Calculated properties

r²SCAN predicts that the (001) ordered FeSe1.5S0.5 surface in Pm (top layer S, then Fe, from the bulk band edges) has an electron affinity of 4.26 eV.